Computed values

crystal & case & theory & remark & enthalpy of reaction at 298 K [eV] \\
\hline
reaction Ru(CH2CHCHCH2)(PhEt)(g) + 13 O2(g) → Ru(s) + 12 CO2(g) + 6 H2(g) + 2 H2O(g) & PhEt: ethylbenzene & ωB97M-V with measured sublimation enthalpies & this method missed its lab check & -55.04 \\